Crystal & Space group & Theory & Inverse range of the screening [Å⁻¹] \\
\hline
SnGaInHgP$_4$ & No. 82 & a fit to the RPA's screening (on r²SCAN's bands) & 1.21 \\